Calculations on the (114) surface of Er3Cu4Ge4 in Immm with r2SCAN yield a surface energy of 1.45 J/m².
With r2SCAN, we obtain for tetragonal potassium copper oxide (KCuO) in #139 a static dielectric constant of 6.2.